Computed values

Within r2SCAN, interstitial oxygen in amorphous indium gallium zinc oxide (In:Ga:Zn = 1:1:2) (at a site where it rests at charge 0 as a peroxide ion, with O bonded to Ga at 2.14 Å, Zn at 2.16 Å, In at 2.22 Å, and O bonded to Ga at 1.91 Å, Zn at 2.10 Å, Zn at 2.11 Å) (remark: a learned potential made the glass; not checked against measurements, and a related check on crystals missed; one site in one model) is found to have a trap level E_t − E_v (0/2-) of 0.62 eV. The reaction O-H* + MoCl5 → O-MoCl4* + HCl at a full inhibitor layer of butylphosphonic acid (bound by BuPO3H2 + OH* → PC4H10O3* + H2O; 1.4 per nm²), less one molecule per cell, on OH-terminated a-WO3 (4.1 OH/nm²) as a model for tungsten native oxide (cell footprint 1.46 nm², gas pressure set to 10 Pa) was studied in transition-state theory on optB88-vdW//r2SCAN+rVV10 (remark: not checked against measurements; one patch of a glass that a learned potential made; with estimated vibrations), where its log10(k/s⁻¹) from the adsorbed state at 400 °C equals 9.2. Within LAK on r2SCAN geometries, an In atom (neighbours O at 2.03, 2.05, 2.08, 2.34 and 2.42 Å; nearest metal Ga at 3.02 Å; 4.96 Å from the defect) at an O vacancy (charge +1; the missing O was bonded to 1 Ga and 2 Zn; nearest metals Ga at 1.8 Å, Zn at 2.0 Å, Zn at 2.3 Å, Ga at 3.2 Å and Ga at 3.5 Å) in amorphous oxide with a metal composition of In:Ga:Zn = 1:4:1 (remark: not checked against measurements; a learned potential made the glass; the isotropic part lacks core polarization; this form is never the stable one in HSE06) is found to have an isotropic ¹¹⁵In HFCC of 147 MHz, a smallest-magnitude principal value of the ¹¹⁵In hyperfine tensor of 144 MHz, an intermediate-magnitude principal value of the ¹¹⁵In hyperfine tensor of 144 MHz and a ¹¹⁵In A-tensor principal value (largest by absolute value) of 154 MHz. a single N adatom on Ru(0001) was studied in transition-state theory on RPBE with r2SCAN+rVV10's prefactor (remark: the same calculation in r2SCAN+rVV10 missed its lab check on barriers), where its Γ_hop per path in the easiest direction at 25 °C equals 0.061 s⁻¹, its Γ_hop per path in the easiest direction at 100 °C equals 45 s⁻¹, its Γ_hop per path in the easiest direction at 250 °C equals 84000 s⁻¹ and its Γ_hop per path in the easiest direction at 400 °C equals 5.5e+06 s⁻¹. Within PBE0-D3(BJ)/SMD//B3LYP-D4, the aqueous cleavage of the Y-O bond of Y(OH)2(H2O)-OY(OH)2(H2O) (a cluster model of Y2O3) by water (3 further explicit waters, in pure water, hydrolysis) (remark: this method missed its lab check; in ωB97M-V/SMD it lies below a neighboring minimum, so is no barrier from that side; includes the metal's uptake of water; the metal may hold too few waters; forms with a further bridge, which can be much lower, were left out) is found to have a free energy barrier to Y–O bond breaking measured from the isolated reactants at 25 °C of -10.9 kJ mol⁻¹. the gas-phase reaction NHCl2 → NCl2 + H was studied in a collision-limit estimate on ωB97M-V//PBE0-D3(BJ) (remark: not checked against measurements), where its upper-bound log10 k(p→∞) at 200 °C, with k in s⁻¹ equals -20.6, its upper-bound log10 k(p→∞) at 300 °C, with k in s⁻¹ equals -14.1 and its upper-bound log10 k(p→∞) at 400 °C, with k in s⁻¹ equals -9.5. Within CCSD(T)//ωB97X-D3(BJ), the production of OH⁻ plus HfF2(OH) by dissociative attachment of a free electron to vapor-phase HfF2(OH)2 (remark: not checked against measurements) is found to have an E_th (thermochemical, 0 K) of 3.99 eV. Within scalar-relativistic Hartree-Fock, an isolated neutral Pd–Cs atom pair (lowest electronic state found, relative to the separated-atom limit) (remark: not checked against measurements) is found to have an interaction energy ΔE_int at 2.4 Å of 0.395 eV. Within transition-state theory with Eckart tunneling on PBE0-D3(BJ)//ωB97X-D3(BJ), the gas-phase reaction Si(OCH3)3(CH2CH2CH3) + cyclo[CH2SiH2CH2SiH2] → Si(OCH3)2(CH2CH2CH3)(CH2SiH2CH2SiH2OCH3) (second reactant: a molecular model of a carbosilane ring of two Si; surface modeled: a low-k organosilicate) (remark: not checked against measurements) is found to have a log10 of the high-pressure-limit rate constant (cm³ molecule⁻¹ s⁻¹) at 100 °C of -38.0, a log10 of the high-pressure-limit rate constant (cm³ molecule⁻¹ s⁻¹) at 200 °C of -33.5, a log10 of the high-pressure-limit rate constant (cm³ molecule⁻¹ s⁻¹) at 300 °C of -30.6 and a log10 of the high-pressure-limit rate constant (cm³ molecule⁻¹ s⁻¹) at 400 °C of -28.4. Within CCSD(T)//ωB97X-D3(BJ), neutral loss of NO on electron ionization of gaseous Mo(CO)(NO) (products: Mo(CO)⁺ + NO + 2 e⁻) (remark: not checked against measurements; a large triples correction; a ground state's spin is unsure; spin-contaminated) is found to have an E_th (thermochemical, 0 K) of 9.34 eV. Within HSE06 on r2SCAN geometries, an In atom (bonded to 5 O at 2.04 to 2.23 Å) in amorphous oxide with a metal composition of In:Ga:Zn = 3:1:2 (quenched structure 7, no defects) (remark: such values missed their lab check, which had only other elements; a learned potential made the glass) is found to have a quadrupole coupling constant C_Q of ¹¹⁵In of 262 MHz. gaseous WCl5(OEt) (name: pentachloro(ethoxo)tungsten) was studied in ωB97M-V without VV10//ωB97X-D3(BJ), where its permanent dipole moment (PDM) equals 4.48 D. Within r2SCAN+rVV10//rev-vdW-DF2, the reaction Rh(acac)(cod)(g) + 53/4 O2(g) → Rh(s) + 13 CO2(g) + 7 H2(g) + 5/2 H2O(g) (acac: acetylacetonate, cod: 1,5-cyclooctadiene) (remark: this method missed its lab check, putting depositions too far uphill) is found to have a ZPE-uncorrected reaction energy (electronic energies only) of -50.76 eV, a free energy change of the reaction at 200 °C, 1 bar of each gas of -56.64 eV, a free energy change of the reaction at 300 °C, 1 bar of each gas of -57.65 eV and a free energy change of the reaction at 400 °C, 1 bar of each gas of -58.69 eV. Interstitial H in 4H-SiC (space group P63mc) (4H polytype, charge +1, atom: C with 1 H at 1.11 Å and 4 Si at 1.94 to 2.01 Å, 1.1 Å from the defect) was studied in r2SCAN ΔSCF (remark: such values missed their lab check), where its initial-state term of ΔE_B(C 1s) (defective minus perfect crystal, same site) equals 1.63 eV and its final-state relaxation contribution to the C 1s BE shift from the perfect-lattice value at the same site equals 0.00 eV. Within BEEF-vdW on rev-vdW-DF2 geometries, an ordered monolayer of the amine C6H7N (R-NH2 → RNH2*, R = phenyl) on bare Co(0001) (4.76 molecules per nm², 2 per cell) (remark: not checked against measurements) is found to have a reaction energy per molecule relative to the uncoated surface and gas-phase molecules (negative = favorable) of -0.27 eV and a substrate work function before coating of 5.14 eV. Within r2SCAN, hexagonal MoP (space group P-6m2) (structure type WC, tensile axis ∥ [10-10], other σ_ij = 0) is found to have a Mo-P bond length (most elongated bond of this type) under a tensile strain of 0% of 2.453 Å, a Mo-P bond length (most elongated bond of this type) under a tensile strain of 1% of 2.461 Å, a Mo-P bond length (most elongated bond of this type) under a tensile strain of 2.5% of 2.472 Å, a Mo-P bond length (most elongated bond of this type) under a tensile strain of 5% of 2.493 Å, a Mo-P bond length (most elongated bond of this type) under a tensile strain of 7.5% of 2.514 Å and a Mo-P bond length (most elongated bond of this type) under a tensile strain of 10% of 2.537 Å.